Computed values

crystal  system  method  remark  result
a-GaZnO (Ga:Zn = 2:1)  O atom (bonded to 2 Ga and 2 Zn; to 1 Ga and 2 Zn without the defect; 3.14 Å from the defect) at interstitial H (charge -1; as a hydroxyl; nearest metals Ga at 2.4 Å, Zn at 2.7 Å, Ga at 2.7 Å, Ga at 3.0 Å and Zn at 3.1 Å)  LAK on r2SCAN geometries  such values missed their lab check; a learned potential made the glass; metals trap two of the electrons  ¹⁷O quadrupole coupling C_Q (eQV_zz/h) 2.20 MHz
amorphous Ga2O3  O atom (bonded to 4 Ga; 3.75 Å from the defect) at an O vacancy holding two H (charge +2; as one H on metal and a hydroxyl; the missing O was bonded to 3 Ga; nearest metals Ga at 1.7 Å, Ga at 2.1 Å, Ga at 2.9 Å, Ga at 3.3 Å and Ga at 3.4 Å)  HSE06 on r2SCAN geometries  such values missed their lab check; a learned potential made the glass; the sign means little, as η is near 1  ¹⁷O quadrupole coupling C_Q (eQV_zz/h) -2.68 MHz
a-GaZnO (Ga:Zn = 1:2)  O atom (bonded to 2 Ga and 1 Zn; 3.69 Å from the defect) at interstitial H (charge -1; as a hydroxyl; nearest metals Ga at 2.3 Å, Ga at 2.5 Å, Ga at 2.5 Å, Zn at 3.0 Å and Zn at 3.5 Å)  HSE06 on r2SCAN geometries  such values missed their lab check; a learned potential made the glass; metals trap two of the electrons, and in HSE06 such forms are almost never as stable as charge +1  ¹⁷O quadrupole coupling C_Q (eQV_zz/h) 6.03 MHz
a-InZnO (In:Zn = 1:5)  O atom (bonded to 4 Zn; 3.78 Å from the defect) at interstitial H (charge +1; as a hydroxyl; nearest metals Zn at 2.2 Å, Zn at 2.4 Å, Zn at 2.5 Å, Zn at 2.6 Å and Zn at 3.0 Å)  HSE06 on r2SCAN geometries  such values missed their lab check; a learned potential made the glass; includes a lasting rearrangement of the glass  ¹⁷O quadrupole coupling C_Q (eQV_zz/h) 0.92 MHz
a-InGaO (In:Ga = 2:1)  O atom (bonded to 3 In and 1 Ga; 3.35 Å from the defect) at an O vacancy (charge +2; the missing O was bonded to 4 In; nearest metals In at 2.1 Å, In at 2.2 Å, In at 2.4 Å, In at 2.7 Å and In at 3.2 Å)  DFT-r2SCAN  such values missed their lab check; a learned potential made the glass  ¹⁷O quadrupole coupling C_Q (eQV_zz/h) 1.76 MHz; asymmetry parameter of the nuclear quadrupole interaction 0.70
a-InGaO (In:Ga = 1:2)  O atom (bonded to 2 In and 1 Ga; 3.36 Å from the defect) at an O vacancy (charge 0; the missing O was bonded to 3 In and 1 Ga; nearest metals In at 1.7 Å, Ga at 2.1 Å, In at 2.3 Å, In at 2.4 Å and Ga at 3.0 Å)  HSE06 on r2SCAN geometries  such values missed their lab check; a learned potential made the glass  ¹⁷O quadrupole coupling C_Q (eQV_zz/h) 3.54 MHz
a-InZnO (In:Zn = 1:2)  O atom (bonded to 1 In and 3 Zn at 1.94 to 2.15 Å), pristine, quenched model 3  DFT-r2SCAN  such values missed their lab check; a learned potential made the glass  ¹⁷O quadrupole coupling C_Q (eQV_zz/h) -2.35 MHz; asymmetry parameter of the nuclear quadrupole interaction 0.59
a-GaZnO (Ga:Zn = 5:1)  O atom (bonded to 2 Ga and 2 Zn; 2.82 Å from the defect) at interstitial H (charge -1; as a hydroxyl; nearest metals Ga at 2.4 Å, Zn at 2.5 Å, Zn at 2.5 Å, Ga at 2.6 Å and Ga at 2.7 Å)  LAK on r2SCAN geometries  such values missed their lab check; a learned potential made the glass; metals trap two of the electrons; includes a lasting rearrangement of the glass; the sign means little, as η is near 1  ¹⁷O quadrupole coupling C_Q (eQV_zz/h) 2.86 MHz
a-InZnO (In:Zn = 1:1)  O atom (bonded to 3 In and 1 Zn at 2.00 to 2.25 Å), pristine, quenched model 5  DFT-r2SCAN  such values missed their lab check; a learned potential made the glass  ¹⁷O quadrupole coupling C_Q (eQV_zz/h) -2.69 MHz; asymmetry parameter of the nuclear quadrupole interaction 0.30
a-InGaO (In:Ga = 1:5)  O atom (bonded to 3 Ga; 2.86 Å from the defect) at an O vacancy (charge +2; the missing O was bonded to 3 Ga; nearest metals Ga at 1.8 Å, Ga at 1.9 Å, Ga at 3.3 Å, Ga at 3.5 Å and Ga at 3.6 Å)  LAK on r2SCAN geometries  such values missed their lab check; a learned potential made the glass; includes a lasting rearrangement of the glass  ¹⁷O quadrupole coupling C_Q (eQV_zz/h) 5.58 MHz
amorphous oxide with a metal composition of In:Ga:Zn = 3:2:1  O atom (bonded to 1 In, 1 Ga and 2 Zn; 3.97 Å from the defect) at interstitial H (charge +1; as a hydroxyl; nearest metals Ga at 2.2 Å, Ga at 2.4 Å, Zn at 2.5 Å, In at 3.0 Å and In at 3.0 Å)  LAK on r2SCAN geometries  such values missed their lab check; a learned potential made the glass; the sign means little, as η is near 1  ¹⁷O quadrupole coupling C_Q (eQV_zz/h) 1.20 MHz
amorphous In2O3  O atom (bonded to 4 In at 2.15 to 2.28 Å), defect-free, quenched sample 6  DFT-r2SCAN  such values missed their lab check; a learned potential made the glass  ¹⁷O quadrupole coupling C_Q (eQV_zz/h) 2.25 MHz; asymmetry parameter of the nuclear quadrupole interaction 0.85